DFT (r2SCAN) run on 4H-SiC, interstitial ruthenium diffusion, path: the lowest for long-range travel within one plane, charge +2 (remark: a rival form or path lies close; not checked against measurements) finished: lowest principal component of the activation elastic dipole tensor, transition state minus the orientation average of the ground state (positive if the crystal expands) = -1.7 eV, intermediate principal value of the saddle-point elastic dipole tensor relative to the orientation-averaged ground state (positive = expansive) = 8.3 eV, largest principal value of the saddle-point elastic dipole tensor relative to the orientationally averaged ground-state dipole tensor (positive for lattice expansion) = 17.8 eV
hybrid DFT (HSE06) run on zinc-blende SiGe [No. 216], interstitial phosphorus diffusion, an ordered alloy, path: the lowest for long-range travel, charge -1 (remark: a rival form or path lies close; not checked against measurements) finished: lowest principal component of the activation elastic dipole tensor, transition state minus the orientation average of the ground state (positive if the crystal expands) = -8.3 eV, intermediate principal value of the saddle-point elastic dipole tensor relative to the orientation-averaged ground state (positive = expansive) = -3.0 eV, largest principal value of the saddle-point elastic dipole tensor relative to the orientationally averaged ground-state dipole tensor (positive for lattice expansion) = 11.9 eV